HSE06 gives SrCaCdAsSb [Cmc21, #36] (uniaxially strained by +1% along [100]) a lowest ω_opt(Γ) (< 0 if imaginary) of 50.86 cm-1.
PBEsol gives Ag2ZnTiTe4 [I-4, #82] a lowest ω_opt(Γ) (< 0 if imaginary) of 29.53 cm-1.
HSE06 gives Sc2GeSe [R-3m] (+3.38% shear strain between [0001] and [1-100]) a lowest ω_opt(Γ) (< 0 if imaginary) of 134.0 cm-1.
PBEsol gives Ag3Cu [Pm-3m, #221] a lowest ω_opt(Γ) (< 0 if imaginary) of 115.9 cm-1.
SOGGA predicts that GaAlP2 [R-3m] (+3% biaxial strain in the (0001) plane, other dimensions held) has a lowest ω_opt(Γ) (< 0 if imaginary) of 56.12 cm-1.
r²SCAN gives Hf2GeN4 [I-42d, #122] (ε = +2.4% along [001], all other strain components zero) a lowest ω_opt(Γ) (< 0 if imaginary) of 75.54 cm-1, a mean electronic dielectric constant ε∞ of 6.783, a n∞ (orientational average) of 2.604 and a linear birefringence (e-ray index minus o-ray index) of 0.113.
PBEsol predicts that Pb2SnSSe2 [P-3m1] has a lowest ω_opt(Γ) (< 0 if imaginary) of 46.88 cm-1.
MACE-MPA-0+D3(BJ) (machine-learned potential) gives NaLiO [F-43m, #216] a lowest ω_opt(Γ) (< 0 if imaginary) of 313.7 cm-1.
PBEsol predicts that TiRuCoP2 [I-4m2, #119] has a lowest ω_opt(Γ) (< 0 if imaginary) of 98.63 cm-1.
PBEsol predicts that Ta5Zr [Cmmm, #65] has a lowest ω_opt(Γ) (< 0 if imaginary) of 58.19 cm-1.
PET-OMAD-S (machine-learned potential) predicts that ZnAl2SnP4 [I-42m, #121] has a lowest ω_opt(Γ) (< 0 if imaginary) of 95.34 cm-1.
r²SCAN+D3(BJ)-ATM gives BaSrLa4Ca2O10 [I422, #97] a lowest ω_opt(Γ) (< 0 if imaginary) of -68.03 cm-1, a mean electronic dielectric constant ε∞ of 4.235, a n∞ (orientational average) of 2.058 and a linear birefringence (e-ray index minus o-ray index) of -0.025.
r²SCAN gives LiF2H [P63/mmc, #194] a lowest ω_opt(Γ) (< 0 if imaginary) of 31.69 cm-1, a mean electronic dielectric constant ε∞ of 1.880, a n∞ (orientational average) of 1.371 and a linear birefringence (e-ray index minus o-ray index) of 0.097. In experiments on LiF2H (R-3m), the refractive index is 1.319 (at 589 nm, middle principal value).
r²SCAN gives Li2PbGeS4 [I-42m, #121] (constrained to the Li2PbGeSe4 lattice) a lowest ω_opt(Γ) (< 0 if imaginary) of -79.28 cm-1, a mean electronic dielectric constant ε∞ of 6.354, a n∞ (orientational average) of 2.521 and a linear birefringence (e-ray index minus o-ray index) of 0.091.
GAM gives Rb4SSe [P4/mmm] (+0.5% biaxial strain in the (001) plane) a lowest ω_opt(Γ) (< 0 if imaginary) of 48.35 cm-1, a mean electronic dielectric constant ε∞ of 3.276, a n∞ (orientational average) of 1.810 and a linear birefringence (e-ray index minus o-ray index) of 0.000.
r²SCAN+D3(BJ) gives ZnIn2GeO6 [R3, #146] a lowest ω_opt(Γ) (< 0 if imaginary) of 115.0 cm-1, a mean electronic dielectric constant ε∞ of 4.280, a n∞ (orientational average) of 2.069 and a linear birefringence (e-ray index minus o-ray index) of -0.055.
LDA predicts that In2SnF4 [I4/mmm, #139] has a lowest ω_opt(Γ) (< 0 if imaginary) of 59.39 cm-1.
PET-OMat-S (machine-learned potential) predicts that MgSc2N [P63/mmc, #194] has a lowest ω_opt(Γ) (< 0 if imaginary) of 38.04 cm-1.
HSE06 gives CsAuC2 [P4/mmm, #123] a lowest ω_opt(Γ) (< 0 if imaginary) of 23.15 cm-1.
r²SCAN gives Ca4MgTe5 [Immm, #71] (-1% (001) biaxial strain) a lowest ω_opt(Γ) (< 0 if imaginary) of 37.33 cm-1, a mean electronic dielectric constant ε∞ of 6.229 and a n∞ (orientational average) of 2.496.
MACE-MPA-0 (machine-learned potential) gives VSb2 [I4/mcm] (on the lattice of FeSb2) a lowest ω_opt(Γ) (< 0 if imaginary) of 102.5 cm-1.
PET-OMat-S (machine-learned potential) gives EuOH [R-3m, #166] (-4.5% biaxial strain parallel to (0001), zero out-of-plane strain) a lowest ω_opt(Γ) (< 0 if imaginary) of 92.77 cm-1.
HSE06 predicts that D019 Ti3In [P63/mmc, #194] has a lowest ω_opt(Γ) (< 0 if imaginary) of 85.95 cm-1.
r²SCAN predicts that Mn2GaSi [P4/mmm] (remark: doubtful) has a lowest ω_opt(Γ) (< 0 if imaginary) of 134.6 cm-1.